Computed values

Calculations on Ca<sub>3</sub>Na<sub>2</sub>PaS<sub>6</sub> (#12) with r2SCAN meta-GGA yield a μ<sub>0M</sub> of 0.042 T.